First-principles data

1. orthorhombic intermetallic CeAuAl (space group Pnma, no. 62): r²SCAN resistivity times mean free path along worst axis 25.0 ×10⁻¹⁶ Ω m², spin polarisation of current -29 %
2. hexagonal intermetallic LaAgSn (space group P6₃mc, no. 186): r²SCAN resistivity times mean free path along worst axis 370 ×10⁻¹⁶ Ω m²
3. tetragonal intermetallic Fe₂Ni₉Ga (space group P4/mmm, no. 123): r²SCAN resistivity times mean free path along worst axis 13.8 ×10⁻¹⁶ Ω m², spin polarisation of current 65 %
4. Sr3In2Al2 (space group C2/m): r²SCAN resistivity times mean free path along worst axis 107 ×10⁻¹⁶ Ω m²
5. CrRh5Pd2 (space group I4/mmm): r²SCAN resistivity times mean free path along worst axis 7.81 ×10⁻¹⁶ Ω m², spin polarisation of current 28 %
6. tetragonal intermetallic Nb₅PdPt₄ (space group P4/mmm, no. 123): r²SCAN resistivity times mean free path along worst axis 12.5 ×10⁻¹⁶ Ω m²
7. hexagonal intermetallic La₃IrAl₃Sn₂ (space group P6̄2m, no. 189): r²SCAN resistivity times mean free path along worst axis 45.0 ×10⁻¹⁶ Ω m²
8. tetragonal Ti₃RhP₂ (titanium rhodium phosphide) (space group P4̄m2, no. 115): r²SCAN resistivity times mean free path along worst axis 27.5 ×10⁻¹⁶ Ω m²
9. tetragonal SrRu₂P₂ (strontium ruthenium phosphide) (space group I4/mmm, no. 139): r²SCAN resistivity times mean free path along worst axis 24.0 ×10⁻¹⁶ Ω m²
10. orthorhombic intermetallic Sr₂Au₃ (space group Cmcm, no. 63): r²SCAN resistivity times mean free path along worst axis 27.3 ×10⁻¹⁶ Ω m²
11. CrMn2Co3 (space group Cmmm): r²SCAN resistivity times mean free path along worst axis 25.8 ×10⁻¹⁶ Ω m², spin polarisation of current 43 %
12. orthorhombic intermetallic La₃PtGa₁₀ (space group Pmmm, no. 47): r²SCAN resistivity times mean free path along worst axis 72.2 ×10⁻¹⁶ Ω m²
13. hexagonal Sr₆PtSb₂ (strontium platinum antimonide) (space group P6̄2m, no. 189): r2SCAN+rVV10 resistivity times mean free path along worst axis 396 ×10⁻¹⁶ Ω m², spin polarisation of current 8 %
14. tetragonal intermetallic Fe₂Ir₆Zn (space group P4₂/mnm, no. 136): r²SCAN resistivity times mean free path along worst axis 16.9 ×10⁻¹⁶ Ω m², spin polarisation of current -9 %
15. Pd5AuSi (space group P4/mmm): r²SCAN resistivity times mean free path along worst axis 17.0 ×10⁻¹⁶ Ω m²
16. rhombohedral B₂O₆SrY (space group R3̄, no. 148): r²SCAN resistivity times mean free path along worst axis 117 ×10⁻¹⁶ Ω m², spin polarisation of current -100 %
17. hexagonal Sc₃Ni₁₁Si₄ (scandium nickel silicide) (space group P6₃/mmc, no. 194): r²SCAN resistivity times mean free path along worst axis 25.8 ×10⁻¹⁶ Ω m²
18. hexagonal intermetallic NdCuAl (space group P6̄2m, no. 189): r²SCAN resistivity times mean free path along worst axis 29.2 ×10⁻¹⁶ Ω m²
19. rhombohedral intermetallic Co₂IrAl₄ (space group R3̄m, no. 166): r²SCAN resistivity times mean free path along worst axis 28.2 ×10⁻¹⁶ Ω m²
20. hexagonal Mg₄Ir₂GaSi (magnesium iridium gallium silicide) (space group P6̄m2, no. 187): r²SCAN resistivity times mean free path along worst axis 29.1 ×10⁻¹⁶ Ω m²
21. orthorhombic Sr₂Au₃Sb (strontium gold antimonide) (space group Fmmm, no. 69): r²SCAN resistivity times mean free path along worst axis 343 ×10⁻¹⁶ Ω m²
22. tetragonal intermetallic Hf₄FeCu (space group P4/mmm, no. 123): r²SCAN resistivity times mean free path along worst axis 41.9 ×10⁻¹⁶ Ω m²
23. La6P2Te3S (space group C2/m): r2SCAN+rVV10 resistivity times mean free path along worst axis 45.4 ×10⁻¹⁶ Ω m²
24. Zn4Ga3 (space group Immm): r²SCAN resistivity times mean free path along worst axis 6.79 ×10⁻¹⁶ Ω m²